DFT results

When orthorhombic Pt2GeSi in Pmma, no. 51 is calculated with PET-MAD-S 1.6 (machine-learned potential), the lowest optical phonon at the zone centre (negative if imaginary) is 44.01 cm⁻¹. We ran PBE on rhombohedral Y2ScInN4 in R-3m, no. 166 and found that its lowest optical phonon at the zone centre (negative if imaginary) is 88.04 cm⁻¹. We ran MACE-MPA-0+D3(BJ) (machine-learned potential) on orthorhombic Sb2Te3 in Pnma, no. 62 and found that its lowest optical phonon at the zone centre (negative if imaginary) is 10.76 cm⁻¹. We ran Stillinger-Weber (force field) on rhombohedral Cd2HgZn2S5 in R3m, no. 160 and found that its lowest optical phonon at the zone centre (negative if imaginary) is 44.71 cm⁻¹. We ran PET-OMAD-S+D3(BJ) (machine-learned potential) on orthorhombic HfTi3N4Cl4 in Cmm2, no. 35 and found that its lowest optical phonon at the zone centre (negative if imaginary) is 70.00 cm⁻¹. When orthorhombic Fe2CoNi in Pmmm, no. 47 is calculated with PET-OMat-S (machine-learned potential), the lowest optical phonon at the zone centre (negative if imaginary) is 126.3 cm⁻¹. When Th2Cu in I4/mcm is calculated with PBEsol, the lowest optical phonon at the zone centre (negative if imaginary) is 35.72 cm⁻¹. We ran MACE-MPA-0+D3(BJ) (machine-learned potential) on monoclinic ScGaO3 in C2/m, no. 12 and found that its lowest optical phonon at the zone centre (negative if imaginary) is 94.19 cm⁻¹. We ran MACE-MPA-0 (machine-learned potential) on Ru3RhCo2Al6 in P2/m and found that its lowest optical phonon at the zone centre (negative if imaginary) is 124.3 cm⁻¹. We ran PET-MAD-S 1.6 (machine-learned potential) on Pb5SeTe4 in C2/m and found that its lowest optical phonon at the zone centre (negative if imaginary) is 28.12 cm⁻¹. When orthorhombic Ti2CuAl in Pmmm, no. 47 is calculated with SevenNet-l3i5 (machine-learned potential), the lowest optical phonon at the zone centre (negative if imaginary) is 126.7 cm⁻¹. We ran MACE-MPA-0 (machine-learned potential) on monoclinic Mn2Fe3 in C2/m, no. 12 and found that its lowest optical phonon at the zone centre (negative if imaginary) is 140.9 cm⁻¹. When trigonal Ga3PAsSb in P3m1, no. 156 is calculated with PBEsol, the lowest optical phonon at the zone centre (negative if imaginary) is 43.42 cm⁻¹. We ran LDA on tetragonal ScIn3Te4 in I-42m, no. 121 and found that its lowest optical phonon at the zone centre (negative if imaginary) is -26.56 cm⁻¹. When rhombohedral graphite (C) in R-3m is calculated with rev-vdW-DF2, the lowest optical phonon at the zone centre (negative if imaginary) is 852.4 cm⁻¹. We ran PET-OMat-S+D3(BJ) (machine-learned potential) on Bi2Sb2S3Te3 in Cm and found that its lowest optical phonon at the zone centre (negative if imaginary) is 33.83 cm⁻¹.